- zinc beryllium sulfide Zn4BeS5 [I-4]: DFT-HSE06 computed band gap E_g 3.94 eV
- silver scandium oxide AgScO2 [R-3m]: DFT-r2SCAN density ρ 6.12 g/cc, cohesion energy 5.53 eV atom⁻¹
- calcium nickel germanide CaNiGe3 [I4mm], (100) surface: RPBE DFT-RPBE adsorption energy E_ads of C 3.338 eV, E_ads of CH3 (RPBE) 0.91 eV, RPBE adsorption energy of C relative to that of CH3 2.43 eV
- ordered Mg0.2Hg0.8S [I-4m2], P interstitial defect: r2SCAN+rVV10, against HSE06's band edges trap depth of the deepest defect level, relative to the nearest band edge 0.24 eV
- scandium palladium antimonide ScPd5Sb [P4/mmm], (112) surface: DFT-r2SCAN E_vac − E_F 4.62 eV
- potassium lithium zinc sulfide KLiZnS2 [I-4m2]: derived from HSE06, and from the study of self-trapping (r2SCAN, with the carrier's self-interaction removed) computed band gap minus the self-trapped hole level depth 3.04 eV
- ordered Hg0.75Cd0.25Te [P-43m], (110) surface: the study of adsorption in HSE06+D4 (starting from r2SCAN+rVV10's structures) (remark: on one of two sides that nearly tie) HSE06+D4 adsorption energy of sulfur 0.68 eV, E_ads(O) − E_ads(S) (HSE06+D4) 1.561 eV
- Ag2MgSiTe4 [I-42m]: HSE06 with spin-orbit coupling where it matters, averaged at 300 K, over all directions avg. m_h* at the HSE06 level 0.49 mₑ
- murdochite-type Mg6MnO8, (311) surface: DFT-r2SCAN (remark: may be polar) specific surface energy 2.15 J/m2
- HgSTe2Zn2 [Cmc2_1]: r2SCAN+rVV10 density ρ 6.36 g/cc, energy relative to the most stable decomposition products 81 meV atom⁻¹, cohesion energy 2.51 eV atom⁻¹
- Sc2Pt3Si5 [Ibam], (121) surface: DFT-r2SCAN (remark: on (121), with the saddle 0.81 eV below the gas) H2S dissociation barrier starting from the gas-phase molecule at the r2SCAN level 0.00 eV
- Ba2Al7Si [P4mm]: r2SCAN, from the Fermi surface average Drude plasma frequency 3.84 eV
- calcium lutetium sulfide CaLu2S4 [Pnma]: DFT-HSE06 computed minimum direct energy gap 2.44 eV, computed E_g^SOC 2.43 eV
- Mg3Se2Te [Cc]: DFT-HSE06 heat of formation -1.28 eV atom⁻¹
- gallium niobium oxide GaNbO4 [Cmmm]: DFT-HSE06 computed band gap E_g 3.08 eV
- ThNi [Pnma], (101) surface: RPBE DFT-RPBE adsorption energy E_ads of N -2.79 eV
- Zr2Nb2Pt [I4/mmm], (105) surface: r2SCAN+rVV10 E_vac − E_F 4.35 eV
- scandium indium telluride ScInTe3 [Cmc2_1]: rev-vdW-DF2 density ρ 5.49 g/cc, energy relative to the most stable decomposition products 23 meV atom⁻¹
- AlO4Sb [Cmmm]: DFT-HSE06 computed band gap E_g 3.83 eV
- tantalum nitride Ta4N5 [I4/m]: DFT-PBEsol average surface energy of the equilibrium crystal shape 1.684 J/m2, surface area fraction of the dominant form on the equilibrium crystal shape 58 %, flatness of the Wulff construction 1.03, elongation of the Wulff polyhedron 1, sphericity Ψ of the equilibrium particle shape 0.83, ΔE_f (5 nm particle) -1.095 eV atom⁻¹
- Br8Mn7O18Sb10 [P-1]: r2SCAN+U+rVV10 density ρ 5.05 g/cc, energy relative to the most stable decomposition products -34 meV atom⁻¹
- nickel platinum telluride NiPt2Te2 [C2/c]: r2SCAN+rVV10 density ρ 12.77 g/cc, cohesion energy 4.60 eV atom⁻¹, DOS at the Fermi level 0.424 per eV per atom
- HfTi5C4 [C2/m]: DFT-r2SCAN density ρ 6.10 g/cc, energy relative to the most stable decomposition products 94 meV atom⁻¹, cohesion energy 6.84 eV atom⁻¹, DOS at the Fermi level 0.57 per eV per atom
- indium aluminum oxide InAlO3 [P6_3/mmc]: derived from the study of a defect (r2SCAN, against HSE06's band edges), and from the study of self-trapping (r2SCAN, with the carrier's self-interaction removed) reaction energy for replacement of a hole by a proton -0.68 eV